Relaxed structures from a DFT study of Cl on C's site at the Si core of the basal 30° Shockley partial in SiC (P63mc)

They can include metastable forms and reference structures, such as a clean host or a free molecule. Learned potentials proposed many of the starting structures, and made any amorphous part.

The defect in the perfect supercell (C447ClSi448, charge +3), relaxed in r2SCAN:
896
Lattice="18.6574 -20.1532 -1.5388 18.6574 20.1532 1.5388 0 0 12.3107" pbc="T T T"
C 17.758 -15.721 0.017
Si 15.955 -15.079 0.004
Si 21.349 -15.079 0.026
C 15.988 -13.215 0.002
C 21.327 -13.215 0.002
Si 14.202 -12.582 0.001
Si 19.55 -12.584 0.003
Si 24.885 -12.589 0.001
C 14.214 -10.697 0
C 19.545 -10.701 -0.001
C 24.877 -10.699 0
Si 10.658 -10.074 0.001
Si 15.989 -10.069 0.001
Si 21.325 -10.069 0
Si 26.657 -10.074 0
C 10.662 -8.188 0
C 15.992 -8.187 0
C 21.322 -8.187 0
C 26.653 -8.188 0
Si 7.111 -7.562 0
Si 12.438 -7.554 0
Si 17.768 -7.552 0
Si 23.1 -7.553 0
Si 28.429 -7.559 0
C 7.111 -5.665 0
C 12.439 -5.662 0
C 17.769 -5.662 0
C 23.099 -5.662 0
C 28.429 -5.663 0
Si 5.339 -5.05 0
Si 10.664 -5.039 0
Si 15.992 -5.036 0
Si 21.322 -5.035 0
Si 26.65 -5.039 0
Si 31.976 -5.048 0
C 5.336 -3.155 0
C 10.663 -3.151 0
C 26.651 -3.15 0
C 31.98 -3.153 0
C 15.993 -3.15 0
C 21.322 -3.15 0
Si 3.569 -2.54 0
Si 8.891 -2.522 0
Si 14.217 -2.518 0
Si 19.545 -2.517 0
Si 24.872 -2.519 0
Si 30.197 -2.523 0
C 35.5 -0.664 0
C 3.561 -0.634 0
C 8.887 -0.625 0
C 14.216 -0.624 0
C 19.545 -0.624 0
C 24.875 -0.625 0
C 30.206 -0.625 0
Si 5.352 -0.008 0
Si 10.669 -0.001 0
Si 15.994 0 0
Si 21.321 0 0
Si 26.647 -0.001 0
Si 31.972 -0.004 0
Si 17.588 -17.512 0.303
C 15.096 -15.738 1.542
C 20.436 -15.728 1.54
C 13.324 -13.224 1.54
C 18.657 -13.215 1.542
C 23.991 -13.224 1.54
Si 16.875 -12.58 1.544
Si 22.221 -12.581 1.545
C 11.549 -10.7 1.539
C 16.88 -10.697 1.54
C 22.212 -10.696 1.54
Si 13.323 -10.071 1.54
Si 18.657 -10.068 1.54
Si 23.992 -10.07 1.539
C 7.997 -8.189 1.539
C 13.327 -8.187 1.539
C 18.658 -8.187 1.539
C 23.988 -8.187 1.539
C 29.318 -8.189 1.539
Si 9.774 -7.558 1.539
Si 15.103 -7.553 1.539
Si 20.435 -7.551 1.539
Si 25.765 -7.555 1.539
C 9.775 -5.663 1.539
C 15.104 -5.662 1.539
C 20.434 -5.661 1.539
C 25.764 -5.662 1.539
C 31.093 -5.665 1.539
Si 8.001 -5.043 1.539
Si 13.328 -5.037 1.539
Si 18.657 -5.035 1.539
Si 23.986 -5.037 1.539
Si 29.313 -5.042 1.539
C 7.999 -3.152 1.539
C 29.316 -3.151 1.539
C 13.328 -3.15 1.539
C 18.657 -3.149 1.539
C 23.987 -3.15 1.539
Si 6.23 -2.526 1.54
Si 11.554 -2.519 1.539
Si 16.881 -2.517 1.539
Si 22.209 -2.518 1.539
Si 27.535 -2.521 1.539
Si 32.853 -2.531 1.543
C 6.223 -0.626 1.54
C 11.551 -0.625 1.539
C 16.881 -0.624 1.539
C 22.21 -0.624 1.539
C 27.539 -0.625 1.539
C 32.869 -0.627 1.54
Si 2.694 -0.025 1.538
Si 8.009 -0.003 1.54
Si 13.331 -0.001 1.539
Si 18.657 0 1.539
Si 23.984 0 1.539
Si 29.309 -0.003 1.539
C 8.002 1.887 1.541
C 13.329 1.888 1.539
C 18.657 1.888 1.539
C 23.986 1.888 1.539
C 29.314 1.887 1.538
C 34.622 1.881 1.547
Si 9.785 2.52 1.54
Si 15.107 2.519 1.539
Si 20.433 2.519 1.539
Si 25.758 2.519 1.539
Si 31.077 2.523 1.539
C 4.45 4.416 1.542
C 9.776 4.414 1.539
C 15.105 4.413 1.539
C 20.434 4.414 1.539
C 25.763 4.414 1.539
C 31.092 4.415 1.54
Si 8.007 5.042 1.54
Si 13.33 5.037 1.539
Si 18.657 5.036 1.539
Si 23.984 5.037 1.539
Si 29.306 5.042 1.54
C 7.998 6.927 1.539
C 13.328 6.926 1.539
C 18.657 6.926 1.539
C 23.987 6.926 1.539
C 29.316 6.927 1.539
Si 11.553 7.557 1.539
Si 16.881 7.554 1.539
Si 22.209 7.554 1.539
Si 27.536 7.559 1.539
C 11.55 9.451 1.539
C 16.881 9.451 1.539
C 22.211 9.451 1.539
C 27.541 9.452 1.539
Si 13.327 10.071 1.539
Si 18.657 10.068 1.539
Si 23.988 10.071 1.539
C 13.325 11.963 1.539
C 18.657 11.964 1.539
C 23.99 11.961 1.539
Si 15.1 12.585 1.539
Si 20.434 12.585 1.539
C 15.1 14.485 1.539
C 20.434 14.495 1.539
Si 18.657 15.097 1.539
C 18.657 17.053 1.539
Si 16.818 17.567 1.539
Si 18.657 19.566 1.539
C 18.661 -18.272 1.561
Si 20.448 -17.609 1.555
Si 18.671 -15.079 1.566
C 0.908 -0.664 1.571
Si 34.632 -0.026 1.56
C 2.689 1.881 1.556
Si 4.505 2.526 1.56
Si 17.757 -17.626 3.121
C 17.768 -15.737 3.081
Si 15.982 -15.102 3.083
Si 21.337 -15.101 3.086
C 15.99 -13.224 3.078
C 21.325 -13.222 3.079
Si 14.207 -12.587 3.079
Si 19.552 -12.579 3.083
Si 24.885 -12.589 3.079
C 14.214 -10.699 3.078
C 19.547 -10.695 3.078
C 24.877 -10.699 3.078
Si 10.658 -10.075 3.078
Si 15.989 -10.068 3.079
Si 21.325 -10.067 3.079
Si 26.657 -10.074 3.078
C 10.662 -8.188 3.078
C 15.992 -8.186 3.078
C 21.323 -8.185 3.078
C 26.653 -8.188 3.078
Si 7.11 -7.561 3.078
Si 12.438 -7.555 3.078
Si 17.768 -7.551 3.078
Si 23.101 -7.552 3.078
Si 28.429 -7.559 3.078
C 7.11 -5.664 3.078
C 12.439 -5.662 3.078
C 17.769 -5.661 3.078
C 23.099 -5.661 3.078
C 28.429 -5.663 3.078
Si 5.338 -5.048 3.079
Si 10.664 -5.039 3.078
Si 15.992 -5.036 3.078
Si 21.322 -5.035 3.078
Si 26.65 -5.039 3.078
Si 31.977 -5.048 3.079
C 5.337 -3.153 3.079
C 10.664 -3.151 3.078
C 26.651 -3.15 3.078
C 31.978 -3.153 3.08
C 15.993 -3.15 3.078
C 21.322 -3.149 3.078
Si 3.57 -2.532 3.087
Si 8.891 -2.522 3.078
Si 14.217 -2.518 3.078
Si 19.545 -2.517 3.078
Si 24.872 -2.519 3.078
Si 30.196 -2.524 3.079
C 3.558 -0.627 3.079
C 8.887 -0.626 3.079
C 14.216 -0.624 3.078
C 19.545 -0.624 3.078
C 24.874 -0.625 3.078
C 30.202 -0.627 3.078
C 35.535 -0.634 3.081
Si 5.347 -0.009 3.082
Si 10.669 -0.001 3.078
Si 15.994 0 3.078
Si 21.321 0 3.078
Si 26.647 -0.001 3.078
Si 31.968 -0.009 3.083
C 5.346 1.883 3.09
C 10.665 1.887 3.079
C 15.993 1.888 3.078
C 21.322 1.888 3.078
C 26.65 1.888 3.078
C 31.964 1.883 3.081
Si 7.13 2.522 3.083
Si 12.445 2.519 3.078
Si 17.77 2.519 3.078
Si 23.096 2.519 3.078
Si 28.419 2.52 3.078
Si 33.707 2.526 3.11
C 7.113 4.414 3.079
C 12.44 4.414 3.078
C 17.769 4.413 3.078
C 23.098 4.414 3.078
C 28.427 4.414 3.078
Si 5.348 5.048 3.086
Si 10.668 5.038 3.078
Si 15.993 5.036 3.078
Si 21.321 5.036 3.078
Si 26.646 5.038 3.078
Si 31.964 5.048 3.081
C 10.663 6.926 3.078
C 15.992 6.926 3.078
C 21.322 6.926 3.078
C 26.652 6.926 3.078
Si 8.89 7.56 3.078
Si 14.217 7.555 3.078
Si 19.545 7.553 3.078
Si 24.873 7.556 3.078
Si 30.198 7.563 3.079
C 8.885 9.453 3.078
C 14.215 9.451 3.078
C 19.546 9.451 3.078
C 24.877 9.451 3.078
Si 10.663 10.075 3.078
Si 15.992 10.069 3.078
Si 21.323 10.07 3.078
Si 26.652 10.075 3.078
C 15.992 11.964 3.078
C 21.323 11.964 3.077
Si 12.436 12.59 3.078
Si 17.768 12.585 3.077
Si 23.104 12.585 3.078
C 17.768 14.494 3.077
C 23.105 14.484 3.078
Si 15.981 15.089 3.083
Si 21.334 15.089 3.082
C 15.979 16.986 3.089
C 21.34 16.986 3.082
Si 19.578 17.567 3.129
C 18.667 -18.274 4.617
Si 20.446 -17.627 4.617
C 15.099 -15.739 4.617
C 20.435 -15.737 4.617
Si 18.664 -15.099 4.617
C 13.324 -13.225 4.617
C 18.658 -13.221 4.617
C 23.991 -13.225 4.617
Si 16.878 -12.584 4.617
Si 22.22 -12.584 4.617
C 11.549 -10.7 4.617
C 16.88 -10.698 4.617
C 22.212 -10.697 4.617
Si 13.323 -10.072 4.617
Si 18.656 -10.066 4.617
Si 23.992 -10.071 4.617
C 7.997 -8.189 4.617
C 13.327 -8.187 4.617
C 18.657 -8.185 4.617
C 23.988 -8.187 4.617
C 29.318 -8.189 4.617
Si 9.774 -7.558 4.617
Si 15.103 -7.552 4.617
Si 20.435 -7.551 4.617
Si 25.765 -7.555 4.617
C 9.775 -5.663 4.617
C 15.104 -5.662 4.617
C 20.434 -5.661 4.617
C 25.764 -5.662 4.617
C 31.093 -5.665 4.617
Si 8.001 -5.042 4.617
Si 13.328 -5.037 4.617
Si 18.657 -5.035 4.617
Si 23.986 -5.037 4.617
Si 29.313 -5.043 4.617
C 8 -3.152 4.617
C 13.328 -3.15 4.617
C 29.315 -3.152 4.617
C 18.657 -3.149 4.617
C 23.987 -3.15 4.617
Si 6.229 -2.525 4.619
Si 11.554 -2.519 4.617
Si 16.881 -2.518 4.617
Si 22.209 -2.518 4.617
Si 27.535 -2.521 4.617
Si 32.863 -2.528 4.619
C 0.889 -0.628 4.616
C 6.222 -0.627 4.619
C 11.552 -0.625 4.617
C 16.881 -0.624 4.617
C 22.21 -0.624 4.617
C 27.538 -0.626 4.617
C 32.868 -0.627 4.617
Si 2.672 -0.005 4.618
Si 8.007 -0.003 4.618
Si 13.331 -0.001 4.617
Si 18.657 0 4.617
Si 23.984 -0.001 4.617
Si 29.308 -0.003 4.618
Si 34.636 -0.01 4.625
C 2.667 1.888 4.614
C 8.002 1.886 4.62
C 13.329 1.888 4.617
C 18.657 1.888 4.617
C 23.985 1.888 4.617
C 29.31 1.887 4.618
C 34.644 1.887 4.62
Si 4.456 2.524 4.622
Si 9.784 2.52 4.618
Si 15.107 2.519 4.617
Si 20.433 2.519 4.617
Si 25.758 2.519 4.617
Si 31.073 2.522 4.622
C 4.446 4.415 4.617
C 9.776 4.414 4.617
C 15.105 4.413 4.617
C 20.434 4.413 4.617
C 25.763 4.414 4.617
C 31.09 4.414 4.618
Si 8.007 5.042 4.619
Si 13.33 5.037 4.617
Si 18.657 5.035 4.617
Si 23.984 5.037 4.617
Si 29.307 5.041 4.617
C 7.998 6.927 4.617
C 13.328 6.926 4.617
C 18.657 6.926 4.617
C 23.987 6.926 4.617
C 29.316 6.927 4.617
Si 11.553 7.557 4.617
Si 16.881 7.553 4.617
Si 22.209 7.554 4.617
Si 27.536 7.559 4.617
C 11.55 9.451 4.617
C 16.88 9.451 4.617
C 22.211 9.451 4.616
C 27.541 9.452 4.617
Si 13.326 10.071 4.617
Si 18.657 10.069 4.617
Si 23.988 10.071 4.617
C 13.325 11.962 4.617
C 18.657 11.964 4.616
C 23.989 11.962 4.617
Si 15.1 12.584 4.619
Si 20.436 12.584 4.618
C 15.1 14.483 4.62
C 20.435 14.485 4.618
Si 18.657 15.088 4.625
C 18.653 16.985 4.631
Si 16.873 17.612 4.624
Si 18.643 20.127 4.634
Si 17.757 -17.626 6.112
Si 21.337 -15.101 6.147
C 17.768 -15.737 6.152
Si 15.982 -15.101 6.15
C 15.99 -13.224 6.155
C 21.325 -13.222 6.155
Si 14.207 -12.587 6.154
Si 19.552 -12.579 6.151
Si 24.885 -12.589 6.154
C 14.214 -10.699 6.156
C 19.547 -10.695 6.155
C 24.877 -10.699 6.155
Si 10.658 -10.075 6.155
Si 15.989 -10.068 6.154
Si 21.325 -10.067 6.155
Si 26.657 -10.075 6.155
C 10.662 -8.188 6.156
C 15.992 -8.186 6.155
C 21.323 -8.185 6.155
C 26.653 -8.188 6.156
Si 7.109 -7.561 6.156
Si 12.438 -7.555 6.155
Si 17.768 -7.551 6.156
Si 23.101 -7.552 6.155
Si 28.429 -7.559 6.156
C 7.109 -5.664 6.156
C 12.439 -5.662 6.156
C 17.769 -5.661 6.156
C 23.099 -5.661 6.155
C 28.428 -5.664 6.156
Si 5.336 -5.046 6.155
Si 10.664 -5.039 6.156
Si 15.993 -5.036 6.156
Si 21.322 -5.035 6.155
Si 26.65 -5.039 6.156
Si 31.978 -5.047 6.156
C 5.333 -3.152 6.155
C 10.664 -3.151 6.156
C 26.651 -3.151 6.156
C 31.981 -3.153 6.156
C 15.993 -3.15 6.156
C 21.322 -3.149 6.156
Si 3.563 -2.526 6.155
Si 8.892 -2.522 6.156
Si 14.217 -2.518 6.156
Si 19.545 -2.517 6.156
Si 24.872 -2.519 6.156
Si 30.198 -2.523 6.156
C 3.554 -0.624 6.155
C 8.888 -0.626 6.156
C 14.216 -0.624 6.156
C 19.545 -0.624 6.156
C 24.874 -0.625 6.156
C 30.203 -0.626 6.156
C 35.537 -0.628 6.156
Si 5.34 -0.004 6.155
Si 10.669 -0.002 6.156
Si 15.994 0 6.156
Si 21.321 0 6.155
Si 26.646 -0.001 6.156
Si 31.97 -0.005 6.156
C 5.333 1.887 6.155
C 10.666 1.887 6.156
C 15.993 1.888 6.156
C 21.322 1.888 6.155
C 26.648 1.887 6.156
C 31.976 1.887 6.156
Si 7.12 2.521 6.156
Si 12.445 2.519 6.156
Si 17.77 2.519 6.156
Si 23.096 2.519 6.155
Si 28.416 2.52 6.156
Si 33.739 2.524 6.156
C 7.111 4.414 6.156
C 12.44 4.413 6.156
C 17.769 4.413 6.155
C 23.098 4.413 6.155
C 28.426 4.414 6.156
Si 5.343 5.045 6.155
Si 10.668 5.039 6.156
Si 15.994 5.036 6.156
Si 21.321 5.036 6.155
Si 26.645 5.039 6.156
Si 31.971 5.045 6.156
C 10.663 6.926 6.156
C 15.992 6.925 6.155
C 21.322 6.926 6.155
C 26.652 6.926 6.156
Si 8.89 7.56 6.156
Si 14.217 7.554 6.156
Si 19.545 7.553 6.155
Si 24.873 7.556 6.156
Si 30.2 7.562 6.156
C 8.885 9.453 6.156
C 14.215 9.45 6.156
C 19.546 9.451 6.155
C 24.876 9.451 6.156
Si 10.663 10.075 6.156
Si 15.991 10.068 6.156
Si 21.323 10.069 6.156
Si 26.652 10.075 6.156
C 15.991 11.96 6.156
C 21.324 11.962 6.156
Si 12.436 12.591 6.156
Si 17.767 12.583 6.157
Si 23.102 12.589 6.156
C 17.765 14.483 6.158
C 23.101 14.488 6.156
Si 15.987 15.1 6.158
Si 21.328 15.102 6.157
C 15.988 16.997 6.157
C 21.325 17 6.157
Si 19.552 17.619 6.165
C 18.661 -18.272 7.673
Si 20.448 -17.609 7.679
C 15.096 -15.738 7.692
C 20.436 -15.728 7.694
Si 18.671 -15.079 7.667
C 13.324 -13.224 7.694
C 18.657 -13.215 7.692
C 23.991 -13.224 7.694
Si 16.875 -12.58 7.689
Si 22.221 -12.581 7.688
C 11.549 -10.7 7.694
C 16.88 -10.697 7.694
C 22.212 -10.696 7.694
Si 13.323 -10.071 7.693
Si 18.657 -10.068 7.694
Si 23.992 -10.07 7.694
C 7.997 -8.189 7.694
C 13.327 -8.187 7.694
C 18.658 -8.187 7.695
C 23.988 -8.186 7.694
C 29.317 -8.189 7.694
Si 9.774 -7.557 7.694
Si 15.103 -7.553 7.694
Si 20.435 -7.551 7.694
Si 25.765 -7.555 7.694
C 9.775 -5.663 7.694
C 15.104 -5.662 7.695
C 20.434 -5.661 7.694
C 25.764 -5.662 7.694
C 31.093 -5.665 7.694
Si 8.001 -5.042 7.694
Si 13.328 -5.037 7.695
Si 18.657 -5.035 7.694
Si 23.986 -5.037 7.694
Si 29.313 -5.043 7.694
C 8 -3.152 7.694
C 13.328 -3.15 7.694
C 29.315 -3.152 7.694
C 18.657 -3.149 7.694
C 23.987 -3.15 7.694
Si 6.229 -2.525 7.692
Si 11.554 -2.519 7.694
Si 16.881 -2.517 7.694
Si 22.209 -2.518 7.694
Si 27.535 -2.521 7.694
Si 32.863 -2.528 7.693
C 0.889 -0.628 7.695
C 6.222 -0.627 7.692
C 11.552 -0.625 7.694
C 16.881 -0.624 7.694
C 22.21 -0.624 7.694
C 27.538 -0.626 7.694
C 32.868 -0.627 7.694
Si 2.672 -0.005 7.693
Si 8.007 -0.003 7.693
Si 13.331 -0.001 7.694
Si 18.658 0 7.694
Si 23.984 -0.001 7.694
Si 29.308 -0.003 7.694
Si 34.636 -0.01 7.687
C 2.667 1.888 7.697
C 8.002 1.886 7.692
C 13.329 1.888 7.694
C 18.657 1.888 7.694
C 23.985 1.888 7.695
C 29.31 1.887 7.694
C 34.644 1.887 7.691
Si 4.456 2.524 7.689
Si 9.784 2.52 7.693
Si 15.107 2.519 7.695
Si 20.433 2.519 7.694
Si 25.758 2.519 7.695
Si 31.073 2.522 7.689
C 4.446 4.415 7.694
C 9.776 4.413 7.694
C 15.105 4.413 7.694
C 20.434 4.413 7.694
C 25.763 4.414 7.694
C 31.09 4.414 7.693
Si 8.007 5.041 7.693
Si 13.33 5.037 7.695
Si 18.657 5.035 7.694
Si 23.984 5.037 7.694
Si 29.307 5.041 7.694
C 7.998 6.927 7.694
C 13.327 6.926 7.694
C 18.657 6.926 7.694
C 23.987 6.926 7.694
C 29.316 6.927 7.694
Si 11.553 7.557 7.694
Si 16.881 7.553 7.694
Si 22.21 7.554 7.694
Si 27.536 7.559 7.694
C 16.881 9.45 7.694
C 11.55 9.451 7.694
C 22.211 9.451 7.694
C 27.541 9.452 7.694
Si 13.327 10.071 7.694
Si 18.657 10.068 7.694
Si 23.988 10.072 7.694
C 13.325 11.963 7.694
C 18.658 11.96 7.694
C 23.989 11.963 7.694
Si 15.1 12.586 7.694
Si 20.435 12.586 7.694
C 15.1 14.486 7.694
C 20.434 14.487 7.694
Si 18.657 15.099 7.694
C 18.655 16.998 7.694
Si 16.876 17.622 7.694
Si 18.655 20.138 7.694
Si 17.588 -17.512 8.931
C 17.758 -15.721 9.216
Si 15.955 -15.079 9.229
Si 21.349 -15.079 9.208
C 15.988 -13.215 9.232
C 21.327 -13.215 9.232
Si 14.202 -12.582 9.232
Si 19.55 -12.584 9.231
Si 24.885 -12.589 9.232
C 14.214 -10.697 9.233
C 19.545 -10.701 9.235
C 24.877 -10.699 9.233
Si 10.658 -10.074 9.233
Si 15.989 -10.069 9.233
Si 21.325 -10.069 9.233
Si 26.657 -10.074 9.233
C 10.662 -8.188 9.233
C 15.992 -8.187 9.234
C 21.322 -8.187 9.233
C 26.653 -8.188 9.233
Si 7.11 -7.561 9.233
Si 12.438 -7.554 9.233
Si 17.768 -7.552 9.233
Si 23.1 -7.553 9.233
Si 28.429 -7.559 9.233
C 7.11 -5.664 9.233
C 12.439 -5.662 9.233
C 17.769 -5.662 9.233
C 23.099 -5.662 9.233
C 28.429 -5.663 9.233
Si 5.338 -5.048 9.232
Si 10.664 -5.039 9.233
Si 15.992 -5.036 9.233
Si 21.322 -5.035 9.233
Si 26.65 -5.039 9.233
Si 31.977 -5.048 9.232
C 5.337 -3.153 9.232
C 10.664 -3.151 9.233
C 26.651 -3.15 9.233
C 31.978 -3.153 9.231
C 15.993 -3.15 9.233
C 21.322 -3.15 9.233
Si 3.57 -2.532 9.224
Si 8.891 -2.522 9.233
Si 14.217 -2.518 9.233
Si 19.545 -2.517 9.233
Si 24.872 -2.519 9.233
Si 30.196 -2.524 9.232
C 3.558 -0.627 9.232
C 8.887 -0.626 9.233
C 14.216 -0.624 9.233
C 19.545 -0.624 9.233
C 24.874 -0.625 9.233
C 30.202 -0.627 9.233
C 35.535 -0.634 9.23
Si 5.347 -0.009 9.229
Si 10.669 -0.001 9.233
Si 15.994 0 9.233
Si 21.321 0 9.233
Si 26.647 -0.001 9.233
Si 31.968 -0.009 9.229
C 5.346 1.883 9.221
C 10.665 1.887 9.233
C 15.993 1.888 9.233
C 21.322 1.888 9.233
C 26.65 1.888 9.234
C 31.964 1.883 9.23
Si 7.13 2.522 9.228
Si 12.445 2.519 9.233
Si 17.77 2.519 9.233
Si 23.096 2.519 9.233
Si 28.419 2.52 9.233
Si 33.707 2.526 9.201
C 7.113 4.414 9.232
C 12.44 4.413 9.233
C 17.769 4.413 9.233
C 23.098 4.413 9.233
C 28.427 4.414 9.233
Si 5.348 5.048 9.225
Si 10.668 5.038 9.233
Si 15.993 5.036 9.233
Si 21.321 5.036 9.233
Si 26.646 5.038 9.233
Si 31.964 5.048 9.23
C 10.663 6.926 9.233
C 15.992 6.925 9.233
C 21.322 6.926 9.233
C 26.652 6.926 9.233
Si 8.89 7.56 9.233
Si 14.217 7.554 9.233
Si 19.545 7.553 9.233
Si 24.873 7.556 9.233
Si 30.198 7.563 9.233
C 8.885 9.453 9.233
C 14.215 9.45 9.233
C 19.546 9.451 9.234
C 24.876 9.451 9.233
Si 10.663 10.075 9.233
Si 15.991 10.068 9.233
Si 21.323 10.069 9.233
Si 26.652 10.075 9.233
C 15.991 11.96 9.232
C 21.324 11.962 9.233
Si 12.436 12.591 9.233
Si 17.767 12.583 9.231
Si 23.102 12.589 9.233
C 17.765 14.483 9.23
C 23.101 14.488 9.233
Si 15.987 15.1 9.231
Si 21.328 15.102 9.231
C 15.988 16.997 9.231
C 21.325 17 9.232
Si 19.552 17.619 9.224
C 0.908 -0.664 10.74
Cl 18.659 -18.328 10.772
Si 20.798 -17.511 10.772
C 15.1 -15.728 10.772
C 20.457 -15.721 10.772
Si 18.659 -15.113 10.772
C 13.323 -13.223 10.772
C 18.658 -13.243 10.772
C 23.991 -13.224 10.772
Si 16.875 -12.584 10.772
Si 22.223 -12.581 10.772
C 11.549 -10.699 10.772
C 16.882 -10.701 10.772
C 22.213 -10.697 10.772
Si 13.322 -10.069 10.772
Si 18.657 -10.067 10.772
Si 23.993 -10.07 10.772
C 7.997 -8.189 10.772
C 13.326 -8.186 10.772
C 18.657 -8.187 10.772
C 23.988 -8.187 10.772
C 29.318 -8.189 10.772
Si 9.774 -7.558 10.772
Si 15.102 -7.553 10.772
Si 20.435 -7.552 10.772
Si 25.765 -7.555 10.772
C 9.775 -5.663 10.772
C 15.104 -5.662 10.772
C 20.434 -5.662 10.772
C 25.764 -5.662 10.772
C 31.093 -5.665 10.772
Si 8.001 -5.043 10.772
Si 13.328 -5.037 10.772
Si 18.657 -5.035 10.772
Si 23.986 -5.037 10.772
Si 29.313 -5.042 10.772
C 7.999 -3.152 10.772
C 23.987 -3.15 10.772
C 29.316 -3.151 10.772
C 13.328 -3.15 10.772
C 18.657 -3.15 10.772
Si 6.23 -2.526 10.771
Si 11.554 -2.519 10.772
Si 16.881 -2.518 10.772
Si 22.209 -2.518 10.772
Si 27.535 -2.521 10.772
Si 32.853 -2.531 10.768
C 6.223 -0.626 10.771
C 11.551 -0.625 10.772
C 16.881 -0.624 10.772
C 22.21 -0.624 10.772
C 27.539 -0.625 10.772
C 32.869 -0.627 10.771
Si 2.694 -0.026 10.773
Si 8.009 -0.003 10.771
Si 13.331 -0.001 10.772
Si 18.657 0 10.772
Si 23.984 0 10.772
Si 29.309 -0.003 10.772
Si 34.632 -0.026 10.751
C 2.689 1.881 10.755
C 8.002 1.887 10.771
C 13.329 1.888 10.772
C 18.657 1.888 10.772
C 23.986 1.888 10.772
C 29.314 1.887 10.773
C 34.622 1.881 10.764
Si 4.505 2.526 10.751
Si 9.785 2.52 10.771
Si 15.107 2.519 10.772
Si 20.433 2.519 10.772
Si 25.758 2.519 10.772
Si 31.077 2.523 10.772
C 4.45 4.416 10.769
C 9.776 4.414 10.772
C 15.104 4.413 10.772
C 20.434 4.414 10.772
C 25.763 4.414 10.772
C 31.091 4.415 10.772
Si 8.007 5.042 10.771
Si 13.33 5.037 10.772
Si 18.657 5.035 10.772
Si 23.984 5.037 10.772
Si 29.306 5.042 10.772
C 7.998 6.927 10.772
C 13.327 6.926 10.772
C 18.657 6.926 10.772
C 23.987 6.926 10.772
C 29.316 6.927 10.772
Si 11.553 7.557 10.772
Si 16.881 7.553 10.772
Si 22.209 7.554 10.772
Si 27.536 7.559 10.772
C 11.55 9.451 10.772
C 16.88 9.451 10.772
C 22.211 9.451 10.772
C 27.541 9.452 10.772
Si 13.326 10.071 10.772
Si 18.657 10.069 10.772
Si 23.988 10.071 10.772
C 13.325 11.962 10.772
C 18.657 11.964 10.772
C 23.989 11.962 10.771
Si 15.1 12.584 10.77
Si 20.436 12.584 10.77
C 15.1 14.483 10.768
C 20.435 14.485 10.77
Si 18.657 15.088 10.763
C 18.653 16.985 10.758
Si 16.873 17.612 10.764
Si 18.643 20.127 10.754
C 5.341 1.887 12.311
C 10.665 1.887 12.311
C 15.993 1.888 12.311
C 21.322 1.888 12.311
C 26.65 1.888 12.311
C 31.983 1.888 12.311
Si 7.132 2.522 12.311
Si 12.445 2.519 12.311
Si 17.77 2.519 12.311
Si 23.096 2.519 12.311
Si 28.419 2.52 12.311
Si 33.732 2.543 12.311
C 7.113 4.414 12.311
C 12.44 4.414 12.311
C 17.769 4.413 12.311
C 23.098 4.414 12.311
C 28.427 4.414 12.311
Si 5.349 5.049 12.311
Si 10.668 5.038 12.311
Si 15.993 5.036 12.311
Si 21.321 5.036 12.311
Si 26.646 5.039 12.311
Si 31.962 5.05 12.311
C 10.663 6.926 12.311
C 15.992 6.926 12.311
C 21.322 6.926 12.311
C 26.652 6.926 12.311
Si 8.89 7.56 12.311
Si 14.217 7.555 12.311
Si 19.545 7.553 12.311
Si 24.873 7.556 12.311
Si 30.197 7.563 12.311
C 8.885 9.453 12.311
C 14.215 9.451 12.311
C 19.546 9.451 12.311
C 24.877 9.451 12.311
Si 10.663 10.075 12.311
Si 15.992 10.069 12.311
Si 21.323 10.07 12.311
Si 26.652 10.075 12.311
C 15.992 11.964 12.31
C 21.323 11.964 12.311
Si 12.436 12.59 12.311
Si 17.768 12.585 12.312
Si 23.104 12.585 12.311
C 17.768 14.494 12.312
C 23.105 14.484 12.311
Si 15.981 15.089 12.306
Si 21.334 15.089 12.307
C 15.979 16.986 12.3
C 21.34 16.986 12.306
Si 19.578 17.567 12.259
